First-principles data

At the AM05 level, tetragonal Sc2RuNi (space group P4/mmm) (at 5 GPa) shows a theoretical Eg of 0.00 eV.
At the HSE06+D3(BJ) level, SeO2 (space group P42/mbc) (+1.5% shear strain between [110] and [001]) shows a theoretical Eg of 5.19 eV.
At the PBEsol+DMFT level, tetragonal Mo2IrSi3 (space group P4/mmm) (+1% biaxial strain in the (110) plane) shows a largest long-lived d-shell local moment in the paramagnetic state of 0.168 Bohr magnetons, an instantaneous d-shell moment (maximum over sites) of 1.731 Bohr magnetons and a QP mass enhancement of 1.107.
According to BEEF-vdW, trigonal SrGaSb (space group P3m1) has a conduction-band effective mass of 0.32 m0.
According to PET-MAD-S 1.6 (machine-learned potential), Sr2SbSnP (space group P21/m) has a ΔHf of -0.94 eV/atom.
At the HSE06 hybrid DFT level, orthorhombic LaAgO3 (space group Ama2) (on the lattice of LaCuO3) shows a theoretical smallest valence-to-conduction band gap at the same k-point of 2.954 eV.
At the BLYP level, orthorhombic NbW2 (space group Cmme) shows a theoretical Eg of 0.00 eV.
According to RPA@r2SCAN, orthorhombic Ti3Mn3Ir2RhSn3 (space group Imm2) has a ΔHf of -0.51 eV/atom.